Simulation summary

| compound | system | method | remark | result |
|---|---|---|---|---|
| SiClCH3* ⟶ SiCH3* + Cl* at the Ni-terminated (100) facet of δ-phase Ni2Si (lattice constants b < a < c) | - | r2SCAN+rVV10//rev-vdW-DF2 | the same calculation in rev-vdW-DF2 missed its lab check | barrier height from the adsorbed reactant to the transition state 0.09 eV |
| reaction Si(CH3)(OC(CH3)(CHC(CH3)(O)))* → acac* + SiCH3* on Cu(111) | acac: acetylacetonate | RPBE//rev-vdW-DF2 | - | barrier height from the adsorbed reactant to the transition state 0.81 eV |
| dissociation of Al(CH3CH(CH2)CH3)2(acac)* into Al(CH3CH(CH2)CH3)(acac)* and CH3CH(CH2)CH3* on Al/Sc-terminated Al3Sc(111) | acac: acetylacetonate | rev-vdW-DF2 | this method missed its lab check | barrier height from the adsorbed reactant to the transition state 1.14 eV; transition-state energy referenced to the vapor-phase reactant -0.48 eV |
| reaction SiClI2* → SiI2* + Cl* on Si-terminated ZrSi2(021) (axes c < a < b) | - | optB88-vdW//rev-vdW-DF2 | the same calculation in rev-vdW-DF2 missed its lab check; the saddle has no imaginary mode on a rigid slab; the surface itself rearranges; the saddle is mainly another motion than the bond's breaking | barrier height from the adsorbed reactant to the transition state 0.45 eV |
| dissociation of adsorbed Si2Cl6 into 2 adsorbed SiCl3 on the Si-terminated NiSi2(111) surface | - | rev-vdW-DF2 | this method missed its lab check; a lower path, on which other bonds change too, may exist; only an estimate, as no saddle converged | barrier height from the adsorbed reactant to the transition state 1.03 eV; transition-state energy referenced to the vapor-phase reactant 0.54 eV |
| elementary step CNH* + * → CN* + H* on tetragonal MoSi2(112) with Si termination | - | RPBE//rev-vdW-DF2 | - | barrier height from the adsorbed reactant to the transition state 0.85 eV |
| transfer of one N(CH3)2 group from adsorbed Ta(N(CH3)2)4 to the Al-terminated Al3Ta(110) surface to leave adsorbed Ta(N(CH3)2)3 | - | r2SCAN+rVV10//rev-vdW-DF2 | the same calculation in rev-vdW-DF2 missed its lab check; the barrier may be too low, as DFT didn't follow the whole path | barrier height from the adsorbed reactant to the transition state 0.66 eV |
| loss of hydrogen to the surface, cyclo[CCH2CHCHCHCHCH2CH]* → cyclo[CCH2CHCHCHCHCHCH]* + H*, on Al-terminated θ-CuAl2(001) | - | optB88-vdW//rev-vdW-DF2 | the same calculation in rev-vdW-DF2 missed its lab check | barrier height from the adsorbed reactant to the transition state 1.02 eV |
| CH4(ads) → CH3(ads) + H(ads) on IrAl(110) with mixed Al/Ir termination | - | r2SCAN+rVV10//rev-vdW-DF2 | the same calculation in rev-vdW-DF2 missed its lab check | barrier height from the adsorbed reactant to the transition state 0.53 eV; transition-state energy referenced to the vapor-phase reactant 0.39 eV |
| Mo(CO)6* → Mo(CO)5* + CO* on Mo(110) | - | r2SCAN+rVV10//rev-vdW-DF2 | the same calculation in rev-vdW-DF2 missed its lab check | barrier height from the adsorbed reactant to the transition state 0.11 eV; transition-state energy referenced to the vapor-phase reactant -5.15 eV |
| the reaction CH* → C* + H* on Si-terminated Mo3Si(110) | - | rev-vdW-DF2 | this method missed its lab check | barrier height from the adsorbed reactant to the transition state 1.30 eV |
| reaction MeCpH* → (MeCp)* + H* on Rh(211) | MeCpH: 1-methylcyclopentadiene | RPBE//rev-vdW-DF2 | - | barrier height from the adsorbed reactant to the transition state 0.78 eV; transition-state energy referenced to the vapor-phase reactant -0.62 eV |